First-principles data

[SevenNet-l3i5 (machine-learned potential)] Hf3Ti3C4Si2 [P3m1, #156]: lowest optical phonon frequency at Γ (imaginary shown as negative) = 52.62 cm-1
[rev-vdW-DF2] WSeTe [P-6m2, #187], (0001) plane strained biaxially by +0.5%: lowest optical phonon frequency at Γ (imaginary shown as negative) = 22.59 cm-1